Calculated properties

Crystal; Symmetry; System; Functional; Remark; Result
ordered In0.25Al0.75As; P-43m; point defect Re(Al), an ordered alloy; HSE06 hybrid DFT; -; q_min (lowest stable charge state) -1 e
AlN(0001) with 3/4 ML of F (1 ML = one per top-layer Al atom); -; "C atom (in C2H6In; bonded to 3 H and In) of reacted InMe3 (split into C2H6In (on Al and F) and CH3 (on Al)), coverage 1.00 per nm²"; HSE06 ΔSCF on r2SCAN+rVV10 geometries; "not checked against measurements; the slab has an unscreened polarization field; other products may be lower"; C 1s core-electron binding energy shift (ΔCEBE) from C attached to 3 H and one In in gaseous Me3In 0.79 eV